Calculated properties

DFT (r2SCAN) run on MgGeV2O8(11-1) surface (C2/m) finished: surface energy = 0.75 J/m²
DFT (r2SCAN) run on PdCu2Be3(11-20) surface (P-3m1) finished: surface energy = 1.82 J/m²
r2SCAN+rVV10 run on sudburyite (PdSb), (11-20) facet finished: surface energy = 1.02 J/m²
DFT (r2SCAN) run on Na6(BO4)(BO3) (Pc), (010) surface finished: surface energy = 0.72 J/m²
DFT (r2SCAN) run on NaAgF2(10-17) surface (R-3m) finished: surface energy = 0.50 J/m²
r2SCAN+U run on AgPd7O12(001) surface (P2/m) (remark: may be polar) finished: surface energy = 1.01 J/m²
r2SCAN+rVV10 run on LaPtCd2(131) surface (Cmcm) finished: surface energy = 1.23 J/m²
DFT (r2SCAN) run on LiCu15InB15S32 (P1), (01-1) surface finished: surface energy = 0.40 J/m²
DFT (r2SCAN) run on Tl2HfO3 (Pnma), (001) surface finished: surface energy = 0.18 J/m²
r2SCAN+U+rVV10 run on Mo2O5F2(01-3) surface (P1) (remark: may be polar) finished: surface energy = 0.31 J/m²
r2SCAN+rVV10 run on Li2TbYTe4 (P2/m), (101) surface (remark: may be polar) finished: surface energy = 0.56 J/m²
DFT (r2SCAN) run on Sn5O6(510) surface (C2/c) finished: surface energy = 0.48 J/m²
r2SCAN+rVV10 run on Li3Al5Te8 (P1), (102) surface (remark: may be polar) finished: surface energy = 0.49 J/m²
DFT (r2SCAN) run on Zn2PH2F3(001) surface (Pmmn) finished: surface energy = 0.07 J/m²
DFT (r2SCAN) run on Li3CuHgZnSnSiS8(011) surface (P2) finished: surface energy = 0.49 J/m²
DFT (r2SCAN) run on Ba2PdGaO2(001) surface (P4/nmm) finished: surface energy = 0.47 J/m²
DFT (r2SCAN) run on Cu3Be5Fe2O5 (P3m1), (0001) surface (remark: perhaps lowered by a distortion) finished: surface energy = 1.66 J/m²
DFT (r2SCAN) run on ZnBeTe2(100) surface (Pna21) finished: surface energy = 0.33 J/m²
DFT (r2SCAN) run on Pt4SnSi3(100) surface (P21) finished: surface energy = 0.69 J/m²
DFT (r2SCAN) run on Zn15Hf16RuO48 (P1), (111) surface (remark: perhaps lowered by a distortion) finished: surface energy = 1.67 J/m²
DFT (r2SCAN) run on Ag2Hg2InV3O12(010) surface (Cc) (remark: perhaps lowered by a distortion) finished: surface energy = 0.56 J/m²
r2SCAN+rVV10 run on ThSi (Pnma), (210) surface finished: surface energy = 1.40 J/m²
DFT (r2SCAN) run on palmierite-type Sr3V2O8(0001) surface finished: surface energy = 0.81 J/m²
DFT (r2SCAN) run on Pd2CuAl(213) surface (I4/mmm) finished: surface energy = 1.74 J/m²
r2SCAN+rVV10 run on KC4(010) surface (Pmma) finished: surface energy = 0.03 J/m²
DFT (r2SCAN) run on δ′-NbN(10-10) surface (P63/mmc) finished: surface energy = 2.47 J/m²
DFT (r2SCAN) run on Be8Ge8BiP15 (P1), (001) surface finished: surface energy = 0.88 J/m²
r2SCAN+rVV10 run on Mg2HfSn2Se8(100) surface (C2/m) finished: surface energy = 0.43 J/m²
DFT (r2SCAN) run on LiRhAl2 (Cmcm), (001) surface finished: surface energy = 1.34 J/m²
DFT (r2SCAN) run on Ho2AlGe2(121) surface (Immm) finished: surface energy = 1.09 J/m²
r2SCAN+rVV10 run on SrSnTe2 (R-3m), (0001) surface finished: surface energy = 0.39 J/m²
r2SCAN+rVV10 run on Sb2TeSe3 (P1), (101) surface finished: surface energy = 0.17 J/m²